Calculated properties

Within DFT (PBEsol), the band of the rock of CH3 bonded to Si (mixed with the antisymmetric Si-C stretch of CH3 bonded to Si; the 3rd highest in wavenumber of 3 such; 3 modes per cell) at the reacting site after the step S-H* + SiMe3(NMe2) → S-SiMe3* + HNMe2 on 2×1-reconstructed (100) face of germanium with each row consisting of identically oriented SH–Ge–Ge–H dimers (1.3 nm² cell) (remark: not checked against measurements; the product may have lower forms; rough, from few k-points) is found to have an infrared intensity (per cell, summed over both in-plane directions) of 2.8 km/mol. Within HSE06 hybrid DFT, the As-Mn pair (As(N)–Mn(Ga)) in gallium(III) nitride (GaN) (charge +1, spin 3/2, about Cs symmetry, nucleus: As with 1 Mn at 2.28 Å and 3 Ga at 2.30 to 2.31 Å, part of the defect, 2.28 Å from the atom with the most spin) is found to have a quadrupole coupling eQVzz/h of ⁷⁵As of 152 MHz, a field-gradient asymmetry η of 0.12, a net spin on the atom (in its Voronoi cell) of -0.198 electrons, a net s spin on the atom (in its PAW sphere) of -0.008 electrons, a net p spin on the atom (in its PAW sphere) of -0.133 electrons and a net d spin on the atom (in its PAW sphere) of 0.006 electrons. Within RPBE, an individual Ir adatom at the Ag(111) B-step with triangular microfacets (remark: the same calculation in r2SCAN+rVV10 missed its lab check on metal adatoms; the adatom is metastable, as it's lower once it enters or rearranges the surface; functionals disagree on its spin) is found to have an adsorption energy at the step's foot, from the free atom (negative if bound) of -3.624 eV. one V atom on free-standing monolayer 1H-MoS2 with Nb in place of one Mo (where it lands, in a periodic sheet of 81 atoms) was studied in r2SCAN+rVV10, where its highest filled level relative to the vacuum (on the atom's side) equals -4.43 eV and its lowest empty level relative to the vacuum (on the atom's side) equals -3.99 eV. Within LAK ΔSCF on r2SCAN geometries, a Ga atom (with a share of the trapped electrons; neighbours O at 1.85, 1.87 and 1.97 Å; nearest metal Ga at 2.42 Å; 1.68 Å from the defect) at an O vacancy holding one H (charge -1; as H on metal; the missing O was bonded to 3 Ga; nearest metals Ga at 1.6 Å, Ga at 1.7 Å, Ga at 2.1 Å, Ga at 3.4 Å and Ga at 3.5 Å) in amorphous InGaZnO_x (In/Ga/Zn molar ratio 1/4/1) (remark: not checked against measurements; a learned potential made the glass; metals trap two of the electrons, and in HSE06 such forms are almost never as stable as charge +1; without the cell's charged background, about 0.2 eV higher per unit of positive charge) is found to have a core-level Ga 2p binding-energy shift (relative to its element's mean in the defect-free film) of -0.74 eV. Within RPBE on rescaled rev-vdW-DF2 geometries, subsurface fluorine occupying an interstitial position in Si-terminated ZrSi₂(021) (axes c < a < b, the most weakly bound atom of an adsorbed layer of 9.8 F atoms/nm² (6 per cell), with the others left on the surface, most stable site up to 2.58 Å deep) (remark: the same calculation in rev-vdW-DF2 missed its lab check on pure metals; metastable, as a structure with a displaced host atom lies lower) is found to have an energy relative to F on the surface of 2.93 eV. the reaction of HF with Si(GeH₃)₃–OH (model compound for SiGe) that cleaves the Si–O linkage in aqueous solution (3 further explicit waters, etchant at 1 mol/L, associative path) was studied in r2SCAN-D4/SMD//B3LYP-D4 (remark: this method missed its lab check; the change with temperature is unreliable), where its log10 of the Eyring rate per bond in s⁻¹ (80 °C, 1 mol/L of etchant) equals 3.1. The Y-O pair (Y(La)–Oᵢ) in hexagonal lanthanum(III) oxide (charge -1, spin 1/2, about Cs symmetry, nucleus: Y with 7 O at 2.17 to 3.03 Å, part of the defect, 2.17 Å from the atom with the most spin) was studied in HSE06 hybrid DFT (remark: this charge is never the stable one; the isotropic part lacks core polarization), where its isotropic ⁸⁹Y hyperfine coupling a equals 1.84 MHz and its axial ⁸⁹Y hyperfine coupling b (A∥ = a + 2b) equals -0.87 MHz. Within rev-vdW-DF2, CO at the S site of a free-standing CdI2-type (1T) HfS₂ monolayer (remark: such values missed their lab check) is found to have a transition level above valence band (-1/-2) of 1.04 eV, a transition level below conduction band (-1/-2) of 0.18 eV and a transition level relative to the vacuum level (-1/-2) of -5.48 eV. a Si vacancy near the interface of a HfO₂/SiO₂ bilayer on Si₀.₇₅Ge₀.₂₅(001) strained to match Si (3.1 Å into the Si0.75Ge0.25 from interface 1, the upper (001) face of Si0.75Ge0.25 against SiO2) was studied in r2SCAN meta-GGA (remark: one site in one model; the defect moves or rebonds away from this site; the same calculation in HSE06 missed its lab check), where its transition level above valence band of Si0.75Ge0.25 (0/-2) equals 0.15 eV. Within binary-encounter-Bethe (BEB) theory on Hartree-Fock orbitals with an ωB97M-V threshold, gaseous P(OMe)2 (name: dimethoxophosphorus) (remark: this method missed its lab check) is found to have a peak total electron-impact ionization cross section of 11.4 Å². Within rev-vdW-DF2, HCO adsorbed on Ru(0001) precovered with 9.8 O per nm² (1.02 nm² cell) (remark: this method missed its lab check on clean surfaces; an adsorbed state may be short-lived) is found to have a change in adsorption energy from the clean surface (positive if weaker) of 0.50 eV. Within HSE06 hybrid DFT, H_i close to the Si(001)–HfO₂ boundary (0.1 Å into the amorphous HfO2 from interface 2, the lower (001) face of Si against HfO2, bonded to 2 Si at charge +1, bonded to 1 Si at charge -1) (remark: one site in one model; a metastable level; its rebonding leaves an atom further out short of a bond; this method missed its lab check; includes rebonding) is found to have a mass-weighted displacement ΔQ between the charge states (0/-1) of 7.4 amu^½ Å. Within DD-r2SCAN, the Al-Ga pair (Al(Mg)–Ga(Mg)) in magnesia (MgO) (in its lowest form at each charge) (remark: not checked against measurements) is found to have a relaxation volume (charge 0) of 9.9 Å³, a slope of the formation energy with tensile biaxial strain in the (001) plane (charge 0, minimum over orientations) of -160 meV/%, a slope of the formation energy with tensile biaxial strain in the (001) plane (charge 0, maximum over orientations) of -155 meV/%, a slope of the formation energy with tensile strain under uniaxial stress along [110] (charge 0, minimum over orientations) of -108 meV/% and a slope of the formation energy with tensile strain under uniaxial stress along [110] (charge 0, maximum over orientations) of -42 meV/%. Within r2SCAN meta-GGA, the (110) surface plane of zirconium mononitride (ZrN) [Fm3̄m] (16.2 Å slab, relaxed in the 1×1 cell, cut between atomic planes 1.62 Å apart, with Zr and N outermost on both sides, for the N atom 1.51 Å below the outermost atom) (remark: r2SCAN probably overstates the clean faces' magnetism) is found to have an outward displacement from the bulk site of 0.06 Å, a lateral displacement from the bulk site of 0.00 Å, a Bader charge of -1.95 e, a shortest N-Zr distance of 2.214 Å and an atomic magnetic moment of 0.00 μB. Within PBEsol on HSE06 geometries, the Hf-vacancy pair (Hf(Al)–V(N)) in aluminium nitride (AlN) (charge -1, spin 1/2, about C1 symmetry, nucleus: Hf with 4 N at 2.09 to 2.93 Å, part of the defect and with the most spin) is found to have a net spin on the atom (in its Voronoi cell) of 0.303 electrons. The Ca-Si pair (Ca(Al)–Si(Al)) in corundum (aluminium oxide) (in its lowest form at each charge) was studied in DD-r2SCAN (remark: not checked against measurements), where its lowest principal value of the elastic dipole (positive if it expands the crystal) (charge -2, Fermi level at the valence band top) equals 16.5 eV, its middle principal value of the elastic dipole (positive if it expands the crystal) (charge -2, Fermi level at the valence band top) equals 46.5 eV and its highest principal value of the elastic dipole (positive if it expands the crystal) (charge -2, Fermi level at the valence band top) equals 51.3 eV. Within r2SCAN+rVV10, perovskite-type SrHfO₃ with 2 Sr replaced by K and 1 O removed, per 8 formula units (lowest arrangement found, stress-free, space group Pm, pseudocubic axes a ≤ b ≤ c) (remark: this method missed its lab check) is found to have a soft-mode frequency along a of 229 cm-1, a soft-mode frequency along b of 229 cm-1, a soft-mode frequency along c of 135 cm-1, a soft-mode share of the ionic permittivity along a of 0.11, a soft-mode share of the ionic permittivity along b of 0.16 and a soft-mode share of the ionic permittivity along c of 0.13. Within r2SCAN+rVV10, the reaction H2(g) + Cl* → H* + HCl(g) (exchange with a surface group; the molecule's H atom bonds to the surface group's Cl atom, and the rest of the molecule stays on the surface) at a surface In atom on otherwise adsorbate-free InP(110) surface (a neighbouring P bears H, 1.47 nm² cell) (remark: the saddle covers only part of the step) is found to have a zero-point correction to the activation barrier (from the start of the path) of -0.01 eV and a zero-point correction to the transition-state energy (relative to the separated reactants) of 0.05 eV. Within PBEsol on r2SCAN geometries, vacancy-assisted Cd migration in nickel monoaluminide (NiAl) [Pm3̄m] (on Al's site, paired with a vacancy of Al, rich limits set by the pure elements or spontaneous vacancies, ignoring other compounds) (remark: the same calculation in r2SCAN missed its lab check; an upper bound; diffusion in real samples may be far faster) is found to have an activation energy of diffusion with equilibrium vacancies (Ni-rich) of 2.77 eV and an activation energy of diffusion with equilibrium vacancies (Al-rich) of 3.88 eV. Within r2SCAN+rVV10//rev-vdW-DF2, the reaction Si2H6* → SiH3SiH2* + H* on Si-terminated IrSi(011) (axes b < a < c) precovered with 7.6 Si per nm² (1.57 nm² cell) (remark: the same calculation in rev-vdW-DF2 missed its lab check on clean surfaces' barriers) is found to have an activation barrier from the adsorbed reactant of 0.13 eV, a reverse activation barrier from the separately adsorbed products of 1.43 eV and an energy of the transition state relative to the gas-phase reactant of -0.33 eV. Within r2SCAN on HSE06 geometries, N on O's site next to Sn on Hf's site in monoclinic HfO2 [P21/c] (charge +2, spin 1/2, on the O site with 3 Hf at a mean 2.08 Å, about C1 symmetry) is found to have a net spin on all the Hf atoms of 0.01 electrons, a net spin on all the N atoms of 0.77 electrons, a net spin on all the O atoms of 0.23 electrons and a net spin on all the Sn atoms of 0.00 electrons. An O atom (bonded to As and 2 Ga of the surface) of reacted O3 (split into O2 (on As and Ga) and O (on As and Ga)) on pristine In₀.₅Ga₀.₅As(110) (coverage 0.69 per nm²) was studied in PBEsol ΔSCF on r2SCAN+rVV10 geometries (remark: not checked against measurements; the alloy is an ordered stand-in; other products may be lower), where its core-level O 1s binding-energy shift (relative to O bonded to O in gaseous O3) equals -6.16 eV. Within HISS, a regular Al-O bond near the interface of Al2O3 on As-terminated In0.5Ga0.5As(001) (1.7 Å into the amorphous Al2O3 from interface 1, the upper As-terminated (001) face of In0.5Ga0.5As against Al2O3, total charge 0, reaction: Al-O + H2 → Al-H + H-O) (remark: one path at one site in one model; may include a change elsewhere in the stack; not checked against measurements) is found to have a forward barrier of 1.13 eV, a reverse barrier of 1.82 eV and a reaction energy (final less initial state) of -0.69 eV.